First-principles data

A (100) slab of Ni2InSn2 in #59 (slab thickness = 4.4 Å) was studied in r2SCAN meta-GGA, where its specific surface energy equals 0.82 J m-2.
A (010) slab of Ag2HgGeS3Se in #8 (slab thickness = 15.9 Å) was studied in r2SCAN+SOC (remark: doubtful: it includes the strain energy of another functional's geometry), where its specific surface energy equals 0.32 J m-2.
Within HISS, a (110) slab of Ca2AgIn in #225 (slab thickness = 5.3 Å) (remark: doubtful: it includes the strain energy of another functional's geometry) is found to have a specific surface energy of 0.58 J m-2.
Within r2SCAN meta-GGA, the (110) surface of Pd3Se in Cmcm (13.6 Å film) is found to have a specific surface energy of 1.11 J m-2.
A (100) slab of tetragonal yttrium oxychloride (slab thickness = 5.8 Å) was studied in DFT (PBEsol), where its specific surface energy equals 0.93 J m-2.
A (111) slab of Cu3Au-type PtNi3 (slab thickness = 4.2 Å) was studied in HSEsol (remark: doubtful: it includes the strain energy of another functional's geometry), where its specific surface energy equals 1.63 J m-2.
A (10-10) slab of Y3Ir2NiAl3 in #189 (slab thickness = 12.0 Å) was studied in HSEsol (remark: doubtful: it includes the strain energy of another functional's geometry), where its specific surface energy equals 1.75 J m-2.
The (010) surface of Sr2IrGe in Amm2 (11.8 Å film) was studied in r2SCAN meta-GGA, where its specific surface energy equals 0.87 J m-2.
A (100) slab of SrAgCu in #119 (slab thickness = 4.3 Å) was studied in DFT (PBEsol), where its specific surface energy equals 0.83 J m-2.
A (001) slab of WPd12 in #204 (slab thickness = 7.3 Å) was studied in PET-MAD-S 1.6 (machine-learned potential), where its specific surface energy equals 1.93 J m-2.
Within HSE06 hybrid DFT, a (11-20) slab of In2Ga2STe3 in #160 (slab thickness = 8.3 Å) (remark: doubtful: it includes the strain energy of another functional's geometry) is found to have a specific surface energy of 0.07 J m-2.
The (11-20) surface of YHfPt4Ga2 in P-6m2 (10.7 Å film) was studied in r2SCAN meta-GGA, where its specific surface energy equals 1.63 J m-2.
Within r2SCAN meta-GGA, the (100) surface of H2V2O5 in C2/m (17.9 Å film) is found to have a specific surface energy of 0.48 J m-2.
A (110) slab of full-Heusler Sr2AuBi (slab thickness = 8.3 Å) was studied in PET-OMAD-S (machine-learned potential), where its specific surface energy equals 0.49 J m-2.
A (010) slab of W7Ag in #65 (slab thickness = 4.4 Å) was studied in DFT (PBEsol), where its specific surface energy equals 2.94 J m-2.
A (101) slab of V2Sn in #139 (slab thickness = 15.2 Å) was studied in r2SCAN meta-GGA, where its specific surface energy equals 2.02 J m-2.